r2SCAN gives the (201) facet of Ag2 Au1 Ga6 Li3 O12 in #12 (remark: may be polar) a surface formation energy of 1.10 J/m2. r2SCAN gives the (0001) facet of B8 Hg4 Sc5 in #164 a surface formation energy of 0.36 J/m2. r2SCAN predicts that the (111) facet of Hf6 N1 Zn6 in #227 has a surface formation energy of 1.84 J/m2. r2SCAN gives the (20-21) facet of ordered Ge0.75Si0.25O2 in #154 a surface formation energy of 1.18 J/m2. r2SCAN predicts that the (103) surface of NbMnCo in Imma has a surface formation energy of 2.55 J/m2. r2SCAN predicts that the (130) facet of Mn1 Si6 V2 in #21 has a surface formation energy of 1.94 J/m2. r2SCAN gives the (12-32) facet of Mo1 N3 Ti1 V1 in #146 a surface formation energy of 3.14 J/m2. r2SCAN+U+rVV10 gives the (001) facet of Al1 Li1 Ni2 O6 in #12 (no spin) a surface formation energy of 0.55 J/m2. r2SCAN+rVV10 predicts that the (111) facet of A15 Nb3Ge in #223 has a surface formation energy of 2.32 J/m2. r2SCAN+rVV10 predicts that the (100) facet of Ag2 Pb1 S4 Zn1 in #82 has a surface formation energy of 0.48 J/m2. r2SCAN predicts that the (110) facet of Ir2 O6 Ta1 in #136 has a surface formation energy of 1.49 J/m2. r2SCAN+rVV10 predicts that the (01-12) facet of Ir5 La2 Ru1 in #164 has a surface formation energy of 2.23 J/m2.